Calculated properties

Compound & System & Functional & Remark & Result \\
\hline
an isolated pair of neutral Be and Pd atoms & lowest electronic state found, head-on collision, by centre-of-mass energy & scalar-relativistic CCSD(T) & not checked against measurements & turning-point distance for a collision energy of 1000 eV 0.3577 Å; turning-point distance for a collision energy of 3000 eV 0.2208 Å \\
isolated Al⁰–Fe⁰ atom pair & b = 0 trajectory on the lowest electronic state found, as a function of relative translational energy & scalar-relativistic PBE0 & not checked against measurements & turning-point distance for a collision energy of 1000 eV 0.4381 Å; turning-point distance for a collision energy of 3000 eV 0.2896 Å \\
isolated Mg⁰–Mo⁰ atom pair & b = 0 trajectory on the lowest electronic state found, as a function of relative translational energy & scalar-relativistic ωB97M-V & not checked against measurements & turning-point distance for a collision energy of 1 eV 2.228 Å; turning-point distance for a collision energy of 3 eV 1.976 Å; turning-point distance for a collision energy of 10 eV 1.602 Å; turning-point distance for a collision energy of 30 eV 1.290 Å; turning-point distance for a collision energy of 100 eV 0.992 Å; turning-point distance for a collision energy of 300 eV 0.723 Å \\
an isolated pair of neutral Na and Ta atoms & lowest electronic state found, head-on collision, by centre-of-mass energy & scalar-relativistic PBE0 & not checked against measurements; lacks spin-orbit coupling, which matters here & turning-point distance for a collision energy of 1 eV 2.150 Å; turning-point distance for a collision energy of 3 eV 1.899 Å; turning-point distance for a collision energy of 10 eV 1.553 Å; turning-point distance for a collision energy of 30 eV 1.276 Å; turning-point distance for a collision energy of 100 eV 0.981 Å \\
isolated P⁰–Ar⁰ atom pair & b = 0 trajectory on the lowest electronic state found, as a function of relative translational energy & scalar-relativistic LDA & not checked against measurements & turning-point distance for a collision energy of 1 eV 2.306 Å; turning-point distance for a collision energy of 3 eV 1.795 Å; turning-point distance for a collision energy of 10 eV 1.478 Å; turning-point distance for a collision energy of 30 eV 1.223 Å; turning-point distance for a collision energy of 100 eV 0.948 Å; turning-point distance for a collision energy of 300 eV 0.665 Å \\
isolated Ru⁰–Lu⁰ atom pair & b = 0 trajectory on the lowest electronic state found, as a function of relative translational energy & scalar-relativistic PBE0 & not checked against measurements & turning-point distance for a collision energy of 1000 eV 0.705 Å; turning-point distance for a collision energy of 3000 eV 0.522 Å \\
isolated He⁰–Tl⁰ atom pair & b = 0 trajectory on the lowest electronic state found, as a function of relative translational energy & scalar-relativistic CCSD(T) & not checked against measurements; lacks spin-orbit coupling, which matters here & turning-point distance for a collision energy of 1 eV 1.911 Å; turning-point distance for a collision energy of 3 eV 1.590 Å; turning-point distance for a collision energy of 10 eV 1.256 Å; turning-point distance for a collision energy of 30 eV 0.978 Å; turning-point distance for a collision energy of 100 eV 0.700 Å \\
isolated Fe⁰–Tc⁰ atom pair & b = 0 trajectory on the lowest electronic state found, as a function of relative translational energy & scalar-relativistic MP2 & not checked against measurements & turning-point distance for a collision energy of 100 eV 0.992 Å; turning-point distance for a collision energy of 300 eV 0.796 Å; turning-point distance for a collision energy of 1000 eV 0.598 Å; turning-point distance for a collision energy of 3000 eV 0.4187 Å \\
isolated Zn⁰–Pt⁰ atom pair & b = 0 trajectory on the lowest electronic state found, as a function of relative translational energy & scalar-relativistic PBE0 & not checked against measurements; lacks spin-orbit coupling, which matters here & turning-point distance for a collision energy of 1 eV 1.855 Å; turning-point distance for a collision energy of 3 eV 1.759 Å; turning-point distance for a collision energy of 10 eV 1.587 Å; turning-point distance for a collision energy of 30 eV 1.379 Å; turning-point distance for a collision energy of 100 eV 1.121 Å \\
isolated Y⁰–Te⁰ atom pair & b = 0 trajectory on the lowest electronic state found, as a function of relative translational energy & scalar-relativistic LDA & not checked against measurements & turning-point distance for a collision energy of 1 eV 1.988 Å; turning-point distance for a collision energy of 3 eV 1.925 Å; turning-point distance for a collision energy of 10 eV 1.775 Å; turning-point distance for a collision energy of 30 eV 1.545 Å; turning-point distance for a collision energy of 100 eV 1.233 Å; turning-point distance for a collision energy of 300 eV 0.953 Å \\
isolated C⁰–S⁰ atom pair & b = 0 trajectory on the lowest electronic state found, as a function of relative translational energy & scalar-relativistic MP2 & not checked against measurements; the basis may hold a barely bound electron too tightly & turning-point distance for a collision energy of 3000 eV 0.1728 Å \\
an isolated pair of neutral K and Mo atoms & lowest electronic state found, head-on collision, by centre-of-mass energy & scalar-relativistic Hartree-Fock & not checked against measurements & turning-point distance for a collision energy of 1000 eV 0.566 Å; turning-point distance for a collision energy of 3000 eV 0.3866 Å \\
isolated P⁰–Se⁰ atom pair & b = 0 trajectory on the lowest electronic state found, as a function of relative translational energy & scalar-relativistic PBE0 & not checked against measurements & turning-point distance for a collision energy of 1 eV 1.611 Å; turning-point distance for a collision energy of 3 eV 1.555 Å; turning-point distance for a collision energy of 10 eV 1.430 Å; turning-point distance for a collision energy of 30 eV 1.244 Å; turning-point distance for a collision energy of 100 eV 0.973 Å; turning-point distance for a collision energy of 300 eV 0.722 Å \\
isolated I⁰–Xe⁰ atom pair & b = 0 trajectory on the lowest electronic state found, as a function of relative translational energy & scalar-relativistic r2SCAN & not checked against measurements & turning-point distance for a collision energy of 1000 eV 0.753 Å; turning-point distance for a collision energy of 3000 eV 0.538 Å \\
isolated Zr⁰–Hg⁰ atom pair & b = 0 trajectory on the lowest electronic state found, as a function of relative translational energy & scalar-relativistic r2SCAN & not checked against measurements; r2SCAN's free Zr atom has a configuration that isn't the lowest in CCSD(T) & turning-point distance for a collision energy of 1 eV 2.271 Å; turning-point distance for a collision energy of 3 eV 2.085 Å; turning-point distance for a collision energy of 10 eV 1.811 Å; turning-point distance for a collision energy of 30 eV 1.530 Å; turning-point distance for a collision energy of 100 eV 1.227 Å \\
isolated Mg⁰–Br⁰ atom pair & b = 0 trajectory on the lowest electronic state found, as a function of relative translational energy & scalar-relativistic MP2 & not checked against measurements; the basis may hold a barely bound electron too tightly & turning-point distance for a collision energy of 300 eV 0.697 Å \\
an isolated pair of neutral Sc and Br atoms & lowest electronic state found, head-on collision, by centre-of-mass energy & scalar-relativistic MP2 & not checked against measurements; less sure, as one determinant describes the pair poorly & turning-point distance for a collision energy of 100 eV 1.051 Å \\
an isolated pair of neutral Mo and Rh atoms & lowest electronic state found, head-on collision, by centre-of-mass energy & scalar-relativistic MP2 & not checked against measurements; less sure, as one determinant describes the pair poorly; far from CCSD(T), as second order isn't enough & turning-point distance for a collision energy of 1 eV 1.624 Å \\
an isolated pair of neutral Te and Hg atoms & lowest electronic state found, head-on collision, by centre-of-mass energy & scalar-relativistic CCSD(T) & not checked against measurements & turning-point distance for a collision energy of 1 eV 2.206 Å; turning-point distance for a collision energy of 3 eV 2.039 Å; turning-point distance for a collision energy of 10 eV 1.806 Å; turning-point distance for a collision energy of 30 eV 1.563 Å; turning-point distance for a collision energy of 100 eV 1.286 Å; turning-point distance for a collision energy of 300 eV 1.039 Å \\
isolated Cu⁰–Mo⁰ atom pair & b = 0 trajectory on the lowest electronic state found, as a function of relative translational energy & scalar-relativistic PBE0 & not checked against measurements & turning-point distance for a collision energy of 1 eV 1.880 Å; turning-point distance for a collision energy of 3 eV 1.752 Å; turning-point distance for a collision energy of 10 eV 1.536 Å; turning-point distance for a collision energy of 30 eV 1.299 Å; turning-point distance for a collision energy of 100 eV 1.036 Å; turning-point distance for a collision energy of 300 eV 0.812 Å \\
isolated B⁰–Na⁰ atom pair & b = 0 trajectory on the lowest electronic state found, as a function of relative translational energy & scalar-relativistic CCSD(T) & not checked against measurements & turning-point distance for a collision energy of 1000 eV 0.2343 Å; turning-point distance for a collision energy of 3000 eV 0.1268 Å \\
system of two uncharged Cl atoms in free space & b = 0 trajectory on the lowest electronic state found, as a function of relative translational energy & scalar-relativistic r2SCAN & not checked against measurements & turning-point distance for a collision energy of 1 eV 1.576 Å; turning-point distance for a collision energy of 3 eV 1.509 Å; turning-point distance for a collision energy of 10 eV 1.368 Å; turning-point distance for a collision energy of 30 eV 1.185 Å; turning-point distance for a collision energy of 100 eV 0.946 Å; turning-point distance for a collision energy of 300 eV 0.682 Å \\
isolated Y⁰–Sb⁰ atom pair & b = 0 trajectory on the lowest electronic state found, as a function of relative translational energy & scalar-relativistic LDA & not checked against measurements & turning-point distance for a collision energy of 1 eV 2.031 Å; turning-point distance for a collision energy of 3 eV 1.951 Å; turning-point distance for a collision energy of 10 eV 1.772 Å; turning-point distance for a collision energy of 30 eV 1.526 Å; turning-point distance for a collision energy of 100 eV 1.220 Å; turning-point distance for a collision energy of 300 eV 0.946 Å \\
isolated Fe⁰–Bi⁰ atom pair & b = 0 trajectory on the lowest electronic state found, as a function of relative translational energy & scalar-relativistic MP2 & not checked against measurements; lacks spin-orbit coupling, which matters here; less sure, as one determinant describes the pair poorly & turning-point distance for a collision energy of 30 eV 1.423 Å \\
isolated Ta⁰–Tl⁰ atom pair & b = 0 trajectory on the lowest electronic state found, as a function of relative translational energy & scalar-relativistic ωB97M-V & not checked against measurements; lacks spin-orbit coupling, which matters here & turning-point distance for a collision energy of 1 eV 2.238 Å; turning-point distance for a collision energy of 3 eV 2.093 Å; turning-point distance for a collision energy of 10 eV 1.847 Å; turning-point distance for a collision energy of 30 eV 1.580 Å; turning-point distance for a collision energy of 100 eV 1.278 Å \\
isolated Si⁰–Cs⁰ atom pair & b = 0 trajectory on the lowest electronic state found, as a function of relative translational energy & scalar-relativistic Hartree-Fock & not checked against measurements & turning-point distance for a collision energy of 1000 eV 0.568 Å; turning-point distance for a collision energy of 3000 eV 0.3797 Å \\
isolated Ti⁰–Se⁰ atom pair & b = 0 trajectory on the lowest electronic state found, as a function of relative translational energy & scalar-relativistic PBE0 & not checked against measurements & turning-point distance for a collision energy of 1000 eV 0.540 Å; turning-point distance for a collision energy of 3000 eV 0.3771 Å \\
an isolated pair of neutral Sr and Pd atoms & lowest electronic state found, head-on collision, by centre-of-mass energy & scalar-relativistic r2SCAN & not checked against measurements & turning-point distance for a collision energy of 1 eV 1.832 Å; turning-point distance for a collision energy of 3 eV 1.749 Å; turning-point distance for a collision energy of 10 eV 1.588 Å; turning-point distance for a collision energy of 30 eV 1.386 Å; turning-point distance for a collision energy of 100 eV 1.134 Å; turning-point distance for a collision energy of 300 eV 0.910 Å \\
isolated He⁰–Al⁰ atom pair & b = 0 trajectory on the lowest electronic state found, as a function of relative translational energy & scalar-relativistic LDA & not checked against measurements & turning-point distance for a collision energy of 1000 eV 0.1589 Å; turning-point distance for a collision energy of 3000 eV 0.0783 Å \\
isolated P⁰–Cr⁰ atom pair & b = 0 trajectory on the lowest electronic state found, as a function of relative translational energy & scalar-relativistic r2SCAN & not checked against measurements & turning-point distance for a collision energy of 1000 eV 0.4539 Å; turning-point distance for a collision energy of 3000 eV 0.2985 Å \\
an isolated pair of neutral Sc and Os atoms & lowest electronic state found, head-on collision, by centre-of-mass energy & scalar-relativistic LDA & not checked against measurements & turning-point distance for a collision energy of 300 eV 0.838 Å; turning-point distance for a collision energy of 1000 eV 0.622 Å; turning-point distance for a collision energy of 3000 eV 0.4442 Å \\
isolated Sc⁰–Te⁰ atom pair & b = 0 trajectory on the lowest electronic state found, as a function of relative translational energy & scalar-relativistic ωB97M-V & not checked against measurements & turning-point distance for a collision energy of 1000 eV 0.609 Å; turning-point distance for a collision energy of 3000 eV 0.4201 Å \\